* H-capped Si(111) (one H per top Si) after extra H uptake of 5.2 per nm², recoil ejection of H from the surface, primary knock-on atom H in the topmost position, 1 H–Si bond to the slab, directed along the normal toward vacuum, 1.15 nm² cell, 0 K: r²SCAN molecular dynamics (remark: this method missed its lab check on differences between elements' cohesive energies) recoil energy threshold 4.18 eV, threshold recoil energy normalized to the frozen-atom removal energy 1.09
* SiH2Cl2* → SiHCl2* + H* step on a CoSi(100) slab with Co/Si termination and 1.3 iPr-amd per nm² already adsorbed, 1.56 nm² cell, iPr-amd: N,N'-diisopropylacetamidinate: rev-vdW-DF2 (remark: this method missed its lab check on clean surfaces' barriers) reverse activation energy relative to the separately adsorbed products 0.49 eV, transition-state energy relative to the gas-phase reactant -1.52 eV
* fluorinated m-HfO2(-111) at a coverage of 18.3 F atoms nm⁻², surface F atom (bonded to Hf; 0.5 Å below the adsorbate-free surface's top heavy atom) beside intact adsorbed trisilylamine, at a coverage of 0.76/nm²: PBEsol ΔSCF on r²SCAN+rVV10 geometries (remark: its lab check passed, but had no case like this; the surface is metastable, as it has a lower form; a bond of the surface opens) F 1s BE (vs. E_vac of the adsorbate-free surface, one-point calibration to experiment) 691.03 eV
* reaction Al(CH3)3* → Al(CH3)2* + CH3* on Al-terminated RuAl(100) precovered with 2.5 (EtCp) per nm², surface cell area 1.61 nm²: rev-vdW-DF2 (remark: this method missed its lab check on clean surfaces' barriers; the layer rearranges into a higher form than its reference, and a lower one may exist; an adsorbed state may be short-lived; the barrier may be far too high, as the path may not begin at the reactant's lowest pose; the saddle has no imaginary mode on a rigid slab; the search may have missed a lower arrangement of the layer) reverse activation energy relative to the separately adsorbed products 0.32 eV
* hydroxylated wurtzite ZnO(10-10) (OH_t 3.0 nm⁻², OH_br 3.0 nm⁻², H2O 3.0 nm⁻²), N atom (in C4H12NSi; bonded to 2 C and Si) of the adsorbed product of the step O-H* + SiH2(NEt2)2 → O-SiH2(NEt2)* + HNEt2, at a coverage of 0.75/nm²: r²SCAN+rVV10 (remark: the product may have lower forms) N-C bond distance 1.46 Å, N-Si bond distance 1.72 Å, height along the surface normal, measured from the adsorbate-free slab's topmost heavy atom 1.8 Å
* tungsten semicarbide (space group P-31m), diffusion of interstitial F, along [001], the slowest diffusion direction: RPBE + harmonic transition-state theory on rescaled r²SCAN geometries and vibrations (remark: not checked against measurements; most of the impurity would be trapped at vacancies, so a measured diffusivity would be lower; reaching this path from the most stable site may cost more) log₁₀[D(100 °C)/(m² s⁻¹)] -37.7, log₁₀[D(400 °C)/(m² s⁻¹)] -23.9, log₁₀[D(800 °C)/(m² s⁻¹)] -17.6, Arrhenius activation energy E_a of diffusion at 400 °C 2.28 eV, log10 D_0 (D_0 in m²/s, T = 400 °C) -6.9
* (10-10) LaCl3 surface, ligand transfer Cl* + Hacac → acac* + HCl, which hands acac to a top La atom (originally bonded to 8 Cl), 1.96 nm² surface cell: r²SCAN+rVV10 length of the O–La bond formed in the reaction, in the product geometry 2.27 Å
* the aqueous reaction H2O + W(O)2(OH)(NHW(O)2(OH)) → W(O)2(OH)(NH2) + W(O)2(OH)2, undissociated molecules at 1 mol/L in pure water, no explicit solvent: ωB97M-V/SMD//B3LYP-D4 (remark: checked against only a few measurements) G(products) − G(reactants) at 25 °C -50.4 kJ mol⁻¹, reaction energy (electronic, no ZPE or thermal corrections) -41.8 kJ mol⁻¹
* 3-atom Zn nanocluster on the (101) face of α-cristobalite SiO2 carrying 2.4 Me3SiO groups/nm² and 2.4 OH groups/nm², lowest-energy structure found, unreacted with the surface: PBEsol (remark: the same calculation in r2SCAN+rVV10 missed its lab check; an atom lies within the surface; may include a change of the surface itself; includes the cost of raising sunken adatoms to the surface) detachment energy of one atom to an isolated adatom 0.40 eV
* CuI bulk phase (space group F-43m), etch reaction CuI(s) + 2 PMe3(g) → CuI(PMe3)2(g): ωB97M-V//r²SCAN+rVV10 (remark: only r2SCAN+rVV10 has a lab check's verdict) energy of the overall reaction per atom removed -0.54 eV
* MgO (space group Fm-3m), Ga on Mg's site next to interstitial H, in its lowest form at each charge: r2SCAN (remark: the pair may not be bound; not checked against measurements) lowest principal value of the elastic dipole tensor for q = +2, E_F = E_VBM (positive = expansive) 2.4 eV, P_2 (principal elastic dipole components ordered P_1 ≤ P_2 ≤ P_3, positive = expansive), q = +2, E_F = E_VBM 8.1 eV, maximum eigenvalue of the elastic dipole tensor P_ij for q = +2 and E_F = E_VBM (positive = expansive) 8.1 eV
* gaseous WCl5(py)⁻, triplet, anion of: pentachloro(pyridine)tungsten: ωB97X-D3(BJ) charge on the W atom from Hirshfeld population analysis (HPA) 0.35 e, lowest net atomic charge on Cl from Hirshfeld population analysis -0.33 e, max. Hirshfeld charge on one Cl atom -0.28 e, Hirshfeld charge of the py ligand 0.09 e, Hirshfeld spin density on W 1.53, lowest Hirshfeld atomic spin density among the Cl atoms 0.06